Simulation summary

crystal & symmetry & theory & result \\
\hline
tetragonal AlAgGeSe$_{4}$ & I-4, tetragonal & r2SCAN+rVV10 & electron density-of-states effective mass 0.62 m0; effective density of states for electrons at T = 300 K 1.2e+19 cm⁻³; E$_{CB2}$ − E$_{CB1}$ 1.20 eV; m$_{h}$* 1.5 m0; density of states effective mass of holes 4.3 m0; effective density of states in the valence band at 300 K 2.2e+20 cm⁻³ \\
orthorhombic SrCo$_{2}$FeP$_{3}$O$_{12}$ & Imma, orthorhombic & r2SCAN+U & electron density-of-states effective mass 18 m0; effective density of states for electrons at T = 300 K 1.9e+21 cm⁻³; energy offset of the next same-spin conduction band 0.00 eV; m$_{h}$* 4.4 m0; density of states effective mass of holes 4.0 m0; effective density of states in the valence band at 300 K 2e+20 cm⁻³ \\
NaScBr3 & P-1 & r2SCAN+rVV10 & electron density-of-states effective mass 7.9 m0; effective density of states for electrons at T = 300 K 5.5e+20 cm⁻³; energy offset of the next same-spin conduction band 0.00 eV; m$_{h}$* 10 m0; density of states effective mass of holes 6.1 m0; effective density of states in the valence band at 300 K 3.8e+20 cm⁻³ \\
monoclinic CaP$_{3}$ & C2/m, monoclinic & r²SCAN & electron density-of-states effective mass 0.44 m0; effective density of states for electrons at T = 300 K 7.2e+18 cm⁻³; E$_{CB2}$ − E$_{CB1}$ 0.52 eV; m$_{h}$* 0.51 m0; density of states effective mass of holes 0.92 m0; effective density of states in the valence band at 300 K 2.2e+19 cm⁻³ \\
BeAlF5 & C2/c & r²SCAN & electron density-of-states effective mass 0.60 m0; effective density of states for electrons at T = 300 K 1.2e+19 cm⁻³; E$_{CB2}$ − E$_{CB1}$ 3.52 eV; m$_{h}$* 5.1 m0; density of states effective mass of holes 8.0 m0; effective density of states in the valence band at 300 K 5.7e+20 cm⁻³ \\
KLi3Fe(C2O4)3 & C2/c & r2SCAN+U & electron density-of-states effective mass 6.7 m0; effective density of states for electrons at T = 300 K 4.4e+20 cm⁻³; energy offset of the next same-spin conduction band 0.00 eV; ΔE from CBM to opposite-spin CBM 0.02 eV; density of states effective mass of holes 22 m0; effective density of states in the valence band at 300 K 2.5e+21 cm⁻³ \\
Sm3MnAlS7 & P63 & r²SCAN & electron density-of-states effective mass 3.7 m0; effective density of states for electrons at T = 300 K 1.8e+20 cm⁻³; energy offset of the next same-spin conduction band 0.01 eV; m$_{h}$* 2.4 m0; density of states effective mass of holes 4.0 m0; effective density of states in the valence band at 300 K 2e+20 cm⁻³ \\
trigonal HgGeS & P3m1, trigonal & r2SCAN+rVV10 & electron density-of-states effective mass 0.63 m0; effective density of states for electrons at T = 300 K 1.3e+19 cm⁻³; E$_{CB2}$ − E$_{CB1}$ 1.49 eV; m$_{h}$* 0.42 m0; density of states effective mass of holes 2.9 m0; effective density of states in the valence band at 300 K 1.2e+20 cm⁻³ \\
Fr2NiPo2 & Immm & r2SCAN+rVV10 & electron density-of-states effective mass 1.9 m0; effective density of states for electrons at T = 300 K 6.7e+19 cm⁻³; E$_{CB2}$ − E$_{CB1}$ 1.85 eV; m$_{h}$* 1.5 m0; density of states effective mass of holes 1.7 m0; effective density of states in the valence band at 300 K 5.7e+19 cm⁻³ \\
tetragonal AgSrLiGeS$_{4}$ & I-4, tetragonal & r²SCAN & electron density-of-states effective mass 0.48 m0; effective density of states for electrons at T = 300 K 8.4e+18 cm⁻³; E$_{CB2}$ − E$_{CB1}$ 2.00 eV; m$_{h}$* 0.80 m0; density of states effective mass of holes 0.80 m0; effective density of states in the valence band at 300 K 1.8e+19 cm⁻³ \\
cubic GeAs$_{4}$S$_{8}$ & F-43m, cubic & r²SCAN & electron density-of-states effective mass 0.80 m0; effective density of states for electrons at T = 300 K 1.8e+19 cm⁻³; E$_{CB2}$ − E$_{CB1}$ 1.21 eV; m$_{h}$* 0.72 m0; density of states effective mass of holes 3.0 m0; effective density of states in the valence band at 300 K 1.3e+20 cm⁻³ \\
CsCuCl6 & P-1 & r2SCAN+rVV10 & electron density-of-states effective mass 11 m0; effective density of states for electrons at T = 300 K 8.8e+20 cm⁻³; E$_{CB2}$ − E$_{CB1}$ 1.63 eV; m$_{h}$* 3.8 m0; density of states effective mass of holes 8.0 m0; effective density of states in the valence band at 300 K 5.7e+20 cm⁻³ \\
K3ScTe3 & C2/m & r2SCAN+rVV10 & electron density-of-states effective mass 3.7 m0; effective density of states for electrons at T = 300 K 1.8e+20 cm⁻³; E$_{CB2}$ − E$_{CB1}$ 0.58 eV; m$_{h}$* 2.8 m0; density of states effective mass of holes 3.9 m0; effective density of states in the valence band at 300 K 1.9e+20 cm⁻³ \\
rhombohedral Ti$_{3}$MgLa$_{2}$Ba$_{2}$O$_{12}$ & R-3m, rhombohedral & r²SCAN & electron density-of-states effective mass 4.1 m0; effective density of states for electrons at T = 300 K 2.1e+20 cm⁻³; E$_{CB2}$ − E$_{CB1}$ 0.00 eV; m$_{h}$* 1.9 m0; density of states effective mass of holes 2.5 m0; effective density of states in the valence band at 300 K 9.9e+19 cm⁻³ \\
monoclinic Bi$_{2}$AgS$_{3}$Cl & P2$_{1}$/m, monoclinic & r²SCAN & electron density-of-states effective mass 0.36 m0; effective density of states for electrons at T = 300 K 5.4e+18 cm⁻³; E$_{CB2}$ − E$_{CB1}$ 0.52 eV; m$_{h}$* 0.70 m0; density of states effective mass of holes 2.4 m0; effective density of states in the valence band at 300 K 9.2e+19 cm⁻³ \\
Ag2GaSbSe4 & I-4 & r2SCAN+rVV10 & electron density-of-states effective mass 0.88 m0; effective density of states for electrons at T = 300 K 2.1e+19 cm⁻³; E$_{CB2}$ − E$_{CB1}$ 0.71 eV; m$_{h}$* 0.76 m0; density of states effective mass of holes 1.8 m0; effective density of states in the valence band at 300 K 6.2e+19 cm⁻³ \\